Calculated properties

## CHCHC(O)CCHC adsorbed on the Mo (110) facet
r2SCAN+rVV10//rev-vdW-DF2 results
remark: the same calculation in rev-vdW-DF2 missed its lab check
formation energy (gas-phase references: CH₄, H₂O, H₂): 5.27 eV

## r-TiO₂ (rutile phase), (001) epilayer at 50% of the pseudomorphic strain on RuO₂, SG P42/mnm
HSE06 on r2SCAN+rVV10 geometries results
remark: not checked against measurements
calculated bandgap: 3.43 eV

## aqueous-phase ligand substitution ([NbOCl(OH)₃(H₂O)]⁻ + Cl⁻ + H⁺ ⇄ [NbOCl₂(OH)₂(H₂O)]⁻ + H₂O)
LC-ωPBE-D3(BJ)/SMD//B3LYP-D4 with no outer waters and a literature proton hydration energy results
remark: not checked against measurements, and ωB97M-V/SMD's mean absolute error on binding constants is 8.1 log units
log K at 25 °C: 9.7

## the gas-phase reaction CH3CH(CH3)CH(CH3)CH3 → CH3C(CH3)C(CH3)CH3 + H2
rev-vdW-DF2//PBE0-D3(BJ) results
remark: not checked against measurements
enthalpy of reaction at 298 K: 97.4 kJ/mol

## pair of neutral Cu and La atoms in vacuum, lowest potential curve found, separated-atom asymptote set to zero
scalar-relativistic CCSD(T) results
remark: not checked against measurements
E_int at R = 0.45 Å: 3200.3 eV
E_int at R = 0.5 Å: 2289.7 eV
E_int at R = 0.6 Å: 1264.9 eV
E_int at R = 0.7 Å: 737.5 eV
E_int at R = 0.8 Å: 435.8 eV
E_int at R = 0.9 Å: 257.3 eV

## polar orthorhombic (Pca21) ZrO2 with Ge on 6.25% of the cation sites, (111) film at +1% biaxial strain, one quasi-random Zr30Ge2O64 cell, uniform polarization reversal with oxygen crossing the cation planes, through Pbcm
DFT (r2SCAN) results
remark: not checked against measurements
polarization reversal barrier: 182.7 meV per formula unit
energy of the polarization-reversed state with respect to the starting state, for a fixed dopant arrangement: 4.7 meV per formula unit
ferroelectric polarization P_s along c, half of the total reversal 2P_s: 81.3 μC/cm²

## decomposition of adsorbed CH₃CHC to adsorbed CH₂CHC and adsorbed H on the nitrogen-terminated (10-11) face of ε-TaN
rev-vdW-DF2 results
remark: this method missed its lab check
intrinsic activation energy of the surface step, from the adsorbed reactant: 0.69 eV

## Zr2Si in I4/mcm, Si vacancy
DFT (r2SCAN) results
remark: this method missed its lab check on diffusion in compounds
effective defect formation energy in the stoichiometric compound at 300 °C: 2.51 eV

## the reaction Al(N(CH3)2)3* → Al(N(CH3)2)2* + N(CH3)2* on Al-terminated Al3Ta(110)
r2SCAN+rVV10//rev-vdW-DF2 results
remark: this method puts whole depositions too far uphill
reaction energy E_rxn, non-interacting separate adsorbates: -0.01 eV

## polar orthorhombic HfO₂ (space group 29) with cation-site Mg at 3.12% and compensating O vacancies on 1.56% of the O sublattice, ε_xx = ε_yy = +3% referred to the polar phase's (111) plane, this phase's own lowest-energy orientation, one SQS realization, Hf₃₁MgO₆₃
r2SCAN+rVV10 results
ECN(Mg): 5.3
average first-shell bond length of Mg: 2.122 Å
ECN(Hf): 6.5
average first-shell bond length of Hf: 2.137 Å
ECN(O): 3.3
average first-shell bond length of O: 2.138 Å

## NbOI₂-type monolayer NbOI₂, biaxial strain ε = -2%, relaxation started from a polar configuration
DFT (PBEsol) results
remark: the same calculation in r2SCAN+rVV10 missed its lab check; it has no polar well
polar displacement of the metals along the metal-oxygen chain axis: 0.000 Å

## amorphous Al2O3, reaction Al-O + NH3 → Al-NH2 + H-O of one molecule with one Al-O bond, at one 1.88 Å bond picked for a low transition state, with the attacked Al bonded to 5 O, and the leaving O to 3 Al at angles of 94° and 131° to the bond
rev-vdW-DF2 on r2SCAN+rVV10 geometries results
remark: barely checked against measurements; a learned potential made the glass; other bonds change too; probably about 0.2 eV too low, to judge by coupled cluster on molecules; the search is unsure in glasses with a metal; includes the molecule's move from another atom, where it may react more easily; the attacked bond doesn't fully break
E_TS − E(lowest state of the molecule beside the bond): 1.26 eV

## a-SiO₂ with an OH site density of 4.1 sites/nm², reaction O-H* + SiMe2Cl2 → O-SiMe2Cl* + HCl (SiMe2Cl2 = dichlorodimethylsilane), 1.45 nm² surface unit cell
ωB97M-V//r2SCAN+rVV10 results
remark: r2SCAN+rVV10 missed its lab check on barriers; one patch of a glass that a learned potential made; the adsorbed and transition states count from slightly different forms of the surface; the reference surface relaxed to a lower form; the slab has a lower form
activation barrier relative to the adsorbed state: 1.06 eV

## OH-terminated β-Ga₂O₃(010) with 5.8 terminal OH/nm² plus 5.8 bridging OH/nm², reaction O-H* + InCl3 → O-InCl2* + HCl (first ligand exchange), surface cell area 1.37 nm²
r2SCAN+rVV10 results
In-O bond length of the newly formed bond in the product: 2.07 Å

## the gas-phase dissociation AlH3(thf) → AlH3 + THF, thf: tetrahydrofuran
CCSD(T)//ωB97X-D3(BJ) results
remark: not checked against measurements
dissociation energy at 0 K: 1.09 eV

## Mg-doped rutile TiO₂ with 1 Mg replacing Ti and 1 O vacancy per 16 formula units, energetically most favorable arrangement found, stress-free monoclinic cell (Cm), referred to ideal rutile axes with a ≤ b
DFT-LDA results
remark: not checked against measurements; undoped rutile TiO2 comes out much too soft; includes local shifts around the defects
average a-axis polar displacement of titanium atoms: 0.020 Å
average polar displacement of Ti along b: 0.020 Å
mean Ti polar displacement ⟨u_c⟩: 0.040 Å
P_ion (formal charges): 8.3 μC/cm²

## clean Si(001)-2×1 with a single As atom at the nearest non-bonded equivalent surface site, reaction SiH2Cl2(g) → SiHCl2* + H* (dissociative adsorption) at the two atoms of one dimer (bare Si and bare Si), surface cell area 2.36 nm²
r2SCAN+rVV10 results
length of the newly formed Si-Si bond in the product: 2.33 Å
H-Si bond length of the newly formed bond in the product: 1.49 Å

## gas-phase dissociative electron attachment e⁻ + SiMe2(OSiMe3) → SiMe2 + OSiMe3⁻
B2GP-PLYP-D3(BJ)//ωB97X-D3(BJ) results
remark: not checked against measurements
E_th (thermochemical, 0 K): 1.73 eV

## bare (100) surface of TiN, ordered monolayer of the phosphonic acid C18H39O3P (R-PO(OH)2 → RPO3* + H2, R = octadecyl), packing density 4.48 molecules/nm², 2 per supercell
optB88-vdW on rev-vdW-DF2 geometries results
remark: not checked against measurements; noisy by about 0.05 eV
work function of the unfunctionalized surface: 3.19 eV

## reaction P2* → 2 P* on Si-terminated C54-TiSi2(111)
harmonic transition-state theory on RPBE//rev-vdW-DF2 results
log10 of the rate constant of the forward reaction in s⁻¹ at 200 °C: 8.3
log10 of the rate constant of the forward reaction in s⁻¹ at 300 °C: 9.0
log10 of the rate constant of the forward reaction in s⁻¹ at 400 °C: 9.5
lg(k_rev/s⁻¹) at 300 °C, site-normalised, unit coverages: 7.4

## Si₃₆O₇₅H₆ model of amorphous SiO₂ with a 1:6 OH-to-Si ratio, one Kr atom, lowest-energy interstitial site of one cell, centre 3.16 Å from the nearest pristine host atom, shortest contact with the host Kr···O 3.23 Å
r2SCAN+rVV10 results
remark: not checked against measurements; the glass is a bond-switching model
binding energy of the dissolved species in the host (free gas as zero, negative if bound): -0.23 eV
ZPE correction to E_sol: 0.01 eV

## step Ir(CH₂CHCHCH₂)* + O* ⟶ CH₂CHCH(CH₂)O* + Ir* on the Ir(111) slab
harmonic transition-state theory on RPBE//rev-vdW-DF2 results
remark: the saddle is only one stage's, and another may be higher; a much lower path may exist; DFT didn't follow the whole path
log10 of the forward reaction rate per site in s⁻¹ at unit coverages and 200 °C: -11.5
log10 of the forward reaction rate per site in s⁻¹ at unit coverages and 300 °C: -7.3
log10 of the forward reaction rate per site in s⁻¹ at unit coverages and 400 °C: -4.4
lg(k_rev/s⁻¹) at 300 °C, site-normalised, unit coverages: 6.8

## PdNiTe in #62, r2SCAN-relaxed structure, b < c < a
HSE06 + Boltzmann transport with a constant mean free path results
remark: the same calculation in r2SCAN missed its lab check
Hall carrier density at 295 K from the absolute value of the average Hall coefficient: 1.93 ×10²² cm⁻³
Hall mobility per nm of mean free path at 295 K: 1.93 cm2/V·s

## polar orthorhombic HfO₂ (space group 29) with cation-site Be at 3.12% and compensating O vacancies on 1.56% of the O sublattice, cell and ions relaxed to zero stress, single Hf₃₁BeO₆₃ SQS cell
DFT (PBEsol) results
remark: not checked against measurements
calculated bandgap (counting any defect levels): 3.80 eV

## WSi₂ in #139, randomly distributed C_Si substitutional defects, 3.2 defects per 100 lattice sites, i.e. 5% of the Si sublattice
r2SCAN on PBEsol geometries results
remark: many defects may have changed form on relaxing
density of states at the Fermi level: 0.12 states/(eV atom)

## gas-phase DEA channel SeCl(SH) + e⁻ → SeCl⁻ + SH
B2GP-PLYP-D3(BJ)//ωB97X-D3(BJ) results
remark: not checked against measurements
E_th (thermochemical, 0 K): -0.05 eV

## CdTiO₃ crystallized in a perovskite lattice, stress-free, space group Pna21, pseudocubic axes a ≤ b ≤ c
DFT (PBEsol) results
remark: the same calculation in PBEsol on the r2SCAN+rVV10 structure missed its lab check
a-axis high-frequency permittivity ε_∞: 7.08
ε_∞ along b: 7.08
ε_∞ along c: 6.80

## diamond cubic Si, Au_Si–B_Si pair, charge +1, spin 1/2, about C3v symmetry, nucleus: Si with 4 Si at 2.35 to 2.38 Å, 6.2 Å from the atom with the most spin, mean of 3 alike
hybrid DFT (HSE06) results
remark: sensitive to the k-mesh; the isotropic part lacks core polarization
²⁹Si isotropic hf coupling (A_xx + A_yy + A_zz)/3: -10.1 MHz
A_dip(²⁹Si) (A∥ = A_iso + 2A_dip): -3.66 MHz

## amorphous In-Ga-Zn oxide (In:Ga:Zn = 5:1:6), O atom (bonded to 4 Zn; 3.30 Å from the defect) at an O vacancy (charge +2; the missing O was bonded to 2 In and 2 Zn; nearest metals In at 2.5 Å, Zn at 2.6 Å, Zn at 2.6 Å, Zn at 2.6 Å and In at 2.7 Å)
DFT (r2SCAN) results
remark: not checked against measurements; a learned potential made the glass; without the cell's charged background, about 0.2 eV higher per unit of positive charge; with the core hole its sign may differ
initial-state O 1s core-level binding energy shift relative to the O average in the defect-free film: 0.36 eV
change in the atom's initial-state O 1s binding energy on introducing the defect: 0.27 eV

## clean Si(001)-2×1, with one Sb atom in the nearest like top site that isn't bonded to the site, reaction BH3(g) → BH2* + H* (dissociative adsorption) at the two atoms of one dimer (bare Si and bare Si), 2.36 nm² cell
HSE06-D3(BJ)//r2SCAN+rVV10 results
remark: r2SCAN+rVV10 missed its lab check on barriers
E_a from the adsorbed state: 0.07 eV
E_TS relative to separated reactants: -2.13 eV
reverse activation barrier E_a(rev): 0.02 eV

## pair of neutral Ta and Re atoms in vacuum, lowest state found, V(r)/(Z_1Z_2e²/4πε_0r)
scalar-relativistic r2SCAN results
remark: not checked against measurements; lacks spin-orbit coupling, which matters here
interatomic screening function at 1.1 Å separation: 0.00217
interatomic screening function at 1.2 Å separation: 0.00139
interatomic screening function at 1.3 Å separation: 0.000860
interatomic screening function at 1.4 Å separation: 0.000503
interatomic screening function at 1.5 Å separation: 0.000262
interatomic screening function at 1.6 Å separation: 0.000105

## CuAu-I ordered GaInAs₂, Sn_In defect, ordered model with indium and gallium on alternate (001) planes (actual alloy mostly disordered), defect charge +1
DFT (r2SCAN) results
remark: such values missed their lab check; one k-point can split like atoms by about 0.3 eV
initial-state E_B(defective) − E_B(pristine) for As 3d, averaged over 4 atoms 2.6 Å from the defect center: 0.55 eV